Simulation summary

When GeSi2O6 (C222) (+2.25% biaxial strain in the (001) plane) is calculated with r2SCAN+D3(BJ), the volume is 14.6 Å³ per atom.
We ran RPBE on YInN2 (R-3m) and found that its mean electron effective mass is 0.17 electron masses.
When CaBi2SnO6 (R-3) (+1.5% biaxial strain in the (0001) plane) is calculated with HSE06, the calculated smallest direct gap is 4.144 eV.
We ran revPBE on ordered CuTe0.5Se0.5 (P-6m2) (-3% biaxial strain in the (0001) plane, other dimensions held) and found that its lowest optical phonon at the zone centre (negative if imaginary) is 88.20 cm⁻¹.
When CsCl-type MgAu is calculated with PBE, the density of states within about 0.2 eV of the Fermi level is 0.281 states/eV per atom and the mean Fermi velocity is 13.45 10⁵ m/s.
We ran HSE03 on ordered Sc0.5Al0.5N (P4/mmm) and found that its calculated smallest direct gap is 1.597 eV.
We ran LDA on AlTiCN (P4/mmm) (on the lattice of VTiCN) and found that its mean distance to the nearest neighbour is 2.054 Å and its mean distance from the Al site to its 6 nearest neighbours is 2.073 Å.
When SrCaZrRuO6 (Pmmm) is calculated with PBEsol, the density is 5.422 g/cm³, the mean distance to the nearest neighbour is 2.137 Å, the lattice constant a is 3.973 Å, the lattice constant b is 5.637 Å, the lattice constant c is 5.688 Å and the mean distance from the Ca site to its 12 nearest neighbours is 2.815 Å.
When ordered In0.5Ga0.5Te (I222) (-4.5% biaxial strain in the (001) plane) is calculated with PET-MAD-S 1.6 (machine-learned potential) (remark: without LO-TO splitting), the highest zone-center phonon frequency is 215 cm⁻¹.
We ran PBE+D3(BJ) on Sc3B5N8 (Imm2) and found that its calculated band gap is 0.00 eV.
When KCr3O8 (C2/m) is calculated with PBE, the net magnetic moment is 0.25 μB per atom.
When gray antimony (Sb) (-2% biaxial strain in the (0001) plane) is calculated with PBEsol, the strain normal to the (0001) plane is 2.352 %.
When Zn2Hg2SeTe3 (Cm) is calculated with Stillinger-Weber (force field), the shear modulus (Hill average) is 17.91 GPa, the Young's modulus (Hill average) is 48.17 GPa, the Poisson's ratio (Hill average) is 0.345, the longitudinal speed of sound in a polycrystal is 3.276 km/s, the transverse speed of sound in a polycrystal is 1.594 km/s and the elastic Debye temperature is 173.0 K.
We ran PBE+D3(BJ) on MoTaS2Se2 (P-6m2) and found that its volume is 19.2 Å³ per atom.
When ordered InP0.8As0.2 (Imm2) is calculated with PBE+D3, the calculated smallest direct gap is 0.189 eV.
We ran PET-OMat-S+D3(BJ) (machine-learned potential) on SnS2 (Fd-3m) (-1.6% uniaxial strain along [111]) and found that its energy relative to the unstrained cell is 1.618 meV/atom and its uniaxial stress, positive in tension is -1.402 GPa.
When Al3PSb2 (I4/mmm) is calculated with PBE, the volume is 21.5 Å³ per atom.
When Cu2PbSnS5 (P3m1) is calculated with rev-vdW-DF2, the lattice constant a is 3.712 Å, the lattice constant c is 14.65 Å, the density is 5.827 g/cm³ and the mean distance to the nearest neighbour is 2.535 Å.
We ran PBE on MgCuZn4O6 (P3m1) (-1.5% biaxial strain in the (0001) plane) and found that its calculated band gap is 0.00 eV.
We ran r2SCAN+D3(BJ) on MoReS4 (C2/m) and found that its volume is 17.7 Å³ per atom.
When CrB-type SrSi (Cmcm) is calculated with PBE, the density of states within about 0.2 eV of the Fermi level is 0.385 states/eV per atom and the mean Fermi velocity is 3.693 10⁵ m/s.
When HfPtS4 (P2/m) (+0.8% uniaxial strain along [001]) is calculated with PBE+D3(BJ), the volume is 19.9 Å³ per atom.
When TaGe2 (I4/mmm) is calculated with rev-vdW-DF2, the lowest optical phonon at the zone centre (negative if imaginary) is 148.1 cm⁻¹.
We ran PBEsol on Hf5TiN6 (P-3m1) and found that its density of states within about 0.4 eV of the Fermi level is 0.322 states/eV per atom.